{"compound": "ordered Ba0.5Sr0.5RuO3", "space_group": "Imm2", "method": "AM05", "remark": "doubtful: it includes the strain energy of another functional's geometry", "ΔE_f [eV per atom]": -1.94}
{"compound": "Pb2ZrTiO6", "space_group": "Pmm2", "method": "r2SCAN meta-GGA", "remark": "doubtful", "conduction-band effective mass [m₀]": 1.16}
{"compound": "LiBiZr2Se6", "space_group": "Pmm2", "system": "at 2 GPa", "method": "DFT (PBEsol)", "remark": "doubtful: the gap is so narrow that the bands may be inverted", "hole conductivity effective mass (directional harmonic mean) [m₀]": 0.631}
{"compound": "Ge9Si2C5", "space_group": "Pm", "method": "DFT-LDA", "ΔE_f [eV per atom]": 0.65}